Calculated properties

Crystal	Space group	Functional	Remark	Formation energy referenced to the Cmmm phases of Sr₃ZrTi₂O₉ and Sr₃ZrHf₂O₉ [meV atom⁻¹]
orthorhombic Sr₃ZrHfTiO₉	No. 38	RPBE	doubtful: the cell and its end members may not have kept one structure	0.650